DFT results

At the RPBE//rev-vdW-DF2 level, CH3 adsorbed on Al-terminated RuAl(100) precovered with 1.9 dmbd per nm² (1.61 nm² cell, dmbd: 2,3-dimethylbutadiene) (remark: the same calculation in rev-vdW-DF2 missed its lab check on clean surfaces) shows an adsorption energy E_ads (negative = bound) of -1.94 eV.
According to RPBE-D3//r2SCAN+rVV10, AlMe2(OiPr) adsorbed on bare β-Ga2O3(010) (coverage 0.73 per nm², intact) (remark: not checked against measurements; counts from the monomer, though the vapour can be largely dimers; the surface is metastable, as it has a lower form; at best metastable, as a reacted form is lower in r2SCAN+rVV10) has an adsorption energy (negative if bound) of -3.52 eV.
According to ωB97M-V//r2SCAN+rVV10, CO₂ adsorbed on a bare GaN(101̄0) slab (molecularly adsorbed at 1.01 per nm²) (remark: not checked against measurements) has an adsorption energy (negative if bound) of -1.89 eV.
At the ωB97M-V//r2SCAN+rVV10 level, CF₂ adsorbed on a bare GaP(110) slab (molecularly adsorbed at 0.80 per nm²) (remark: the same calculation in r2SCAN+rVV10 missed its lab check; a bond of the surface opens) shows an adsorption energy (negative if bound) of -1.21 eV.
At the RPBE-D3//r2SCAN+rVV10 level, CH3CH2OH adsorbed on clean NiO(100) (molecularly adsorbed at 0.73 per nm²) (remark: not checked against measurements; no Hubbard U) shows an adsorption energy (negative if bound) of -0.77 eV.
According to vdW-DF2, WF₆ adsorbed on a bare TiC(100) slab (molecularly adsorbed at 0.82 per nm²) (remark: the same calculation in r2SCAN+rVV10 missed its lab check; at best metastable, as a reacted form is lower in r2SCAN+rVV10) has an adsorption energy (negative if bound) of -1.81 eV.
According to optB88-vdW//rev-vdW-DF2, SiH3Cl adsorbed on Si-terminated C54-TiSi2(111) precovered with 3.9 (Cp) per nm² (1.82 nm² cell) (remark: the same calculation in rev-vdW-DF2 missed its lab check on clean surfaces; the layer has a lower arrangement that the search missed) has an adsorption energy E_ads (negative = bound) of -0.51 eV.
According to rev-vdW-DF2, Rh(MeCp)(chd) adsorbed on Rh(111) precovered with 5.7 NH per nm² (1.57 nm² cell, chd: 1,3-cyclohexadiene) (remark: this method missed its lab check on clean surfaces) has an adsorption energy E_ads (negative = bound) of -0.84 eV.
At the optB88-vdW//rev-vdW-DF2 level, H₂ adsorbed on Mo(321) in the presence of 1.8 preadsorbed ethylbenzene molecules per nm² (1.67 nm² cell, PhEt: ethylbenzene) (remark: the same calculation in rev-vdW-DF2 missed its lab check on clean surfaces; it may split as it lands) shows an adsorption energy E_ads (negative = bound) of -0.27 eV.
At the r2SCAN+rVV10 level, CH3CH2OH adsorbed on clean ZrN(100) (molecularly adsorbed at 0.73 per nm²) (remark: this method missed its lab check) shows an adsorption energy (negative if bound) of -1.01 eV.
According to rev-vdW-DF2//r2SCAN+rVV10, EtSH adsorbed on fluorinated bixbyite Y2O3(111), with 9.3 F per nm² (coverage 0.52 per nm², intact) (remark: not checked against measurements; one of several forms of this termination) has an adsorption energy (negative if bound) of -0.64 eV.
According to RPA+rSE@PBEsol//r2SCAN+rVV10, SiMe3(OMe) adsorbed on Si(111), with one H on each top Si atom (coverage 0.87 per nm², intact) (remark: not checked against measurements) has an adsorption energy (negative if bound) of -0.30 eV.
According to RPBE-D3//r2SCAN+rVV10, PH3 adsorbed on hydroxylated monoclinic ZrO2(001), with 7.5 bridging OH per nm² (coverage 0.93 per nm², intact) (remark: not checked against measurements) has an adsorption energy (negative if bound) of -0.37 eV.
At the RPBE//rev-vdW-DF2 level, Ru(EtCp)2 adsorbed on Ru(0001) precovered with 3.8 CO per nm² (slab cell with a surface area of 1.59 nm²) (remark: the same calculation in rev-vdW-DF2 missed its lab check on clean surfaces) shows an adsorption energy E_ads (negative = bound) of 0.57 eV and a change in adsorption energy relative to the clean surface (positive = weaker binding) of 0.00 eV.
According to optB88-vdW//rev-vdW-DF2, atomic I adsorbed on Si-terminated tetragonal MoSi2(112) precovered with 1.8 C6H6 per nm² (1.65 nm² cell) (remark: the same calculation in rev-vdW-DF2 missed its lab check on clean surfaces; an adsorbed state may be short-lived) has an adsorption energy E_ads (negative = bound) of -2.65 eV.
According to optB88-vdW//rev-vdW-DF2, HCl on hydrogen-covered, Al-terminated θ-CuAl₂(001) (H coverage 19.2 nm⁻²) (slab cell with a surface area of 1.46 nm²) (remark: the same calculation in rev-vdW-DF2 missed its lab check on clean surfaces) has an adsorption energy E_ads (negative = bound) of -0.20 eV.
According to rev-vdW-DF2//r2SCAN+rVV10, CoCp(CO)2 adsorbed on hydroxylated wurtzite ZnO(10-10), with 3.0 terminal OH, 3.0 bridging OH and 3.0 H2O per nm² (coverage 0.75 per nm², intact) (remark: not checked against measurements) has an adsorption energy (negative if bound) of -0.52 eV.
At the RPBE//rev-vdW-DF2 level, SiH₃CH₃ on Co/Si-terminated CoSi(100) with 0.6 iPr-dad nm⁻² preadsorbed (1.56 nm² cell, iPr-dad: 1,4-diisopropyl-1,4-diazabutadiene) (remark: the same calculation in rev-vdW-DF2 missed its lab check on clean surfaces; an adsorbed state may be short-lived; it may split as it lands) shows an adsorption energy E_ads (negative = bound) of -0.50 eV.
At the RPBE//rev-vdW-DF2 level, Ni(CH₂CHCH₂)₂ on Ni-terminated δ-Ni₂Si(100) (b < a < c setting) with 13.4 Si nm⁻² preadsorbed (slab cell with a surface area of 1.05 nm²) (remark: the same calculation in rev-vdW-DF2 missed its lab check on clean surfaces; the surface itself rearranges) shows an adsorption energy E_ads (negative = bound) of -1.82 eV.
According to rev-vdW-DF2, H2O2 adsorbed on Ir(111) precovered with 1.9 (EtCp) per nm² (1.61 nm² cell) (remark: this method missed its lab check on clean surfaces) has an adsorption energy E_ads (negative = bound) of -0.72 eV.
At the RPBE//rev-vdW-DF2 level, the NiCl₂ adsorbate on the NiAl(110) slab with mixed Al–Ni termination and a pre-existing Cl adlayer of 7.5 atoms/nm² (slab cell with a surface area of 0.94 nm²) (remark: the same calculation in rev-vdW-DF2 missed its lab check on clean surfaces; an adsorbed state may be short-lived) shows an adsorption energy E_ads (negative = bound) of -0.49 eV and a change in adsorption energy relative to the clean surface (positive = weaker binding) of 1.51 eV.
At the RPBE//rev-vdW-DF2 level, CH₃CCH on Al-terminated D0₂₃-ZrAl₃(110) (remark: the same calculation in rev-vdW-DF2 missed its lab check) shows an adsorption energy E_ads (negative = bound) of -1.50 eV and a ΔE_form (ref. CH₄(g) and H₂(g)) of 3.47 eV.
At the optB88-vdW//rev-vdW-DF2 level, Si₂Cl₆/Si-terminated Mo₃Si(110) with an Cl precoverage of 7.4 nm⁻² (slab cell with a surface area of 1.35 nm²) (remark: the same calculation in rev-vdW-DF2 missed its lab check on clean surfaces) shows an adsorption energy E_ads (negative = bound) of -0.65 eV.
According to optB88-vdW//rev-vdW-DF2, the SiH₃Cl adsorbate on the NiSi(111) slab with mixed Ni–Si termination and a pre-existing Cl adlayer of 6.9 atoms/nm² (slab cell with a surface area of 1.16 nm²) (remark: the same calculation in rev-vdW-DF2 missed its lab check on clean surfaces) has an adsorption energy E_ads (negative = bound) of -0.43 eV and a change in adsorption energy relative to the clean surface (positive = weaker binding) of -0.02 eV.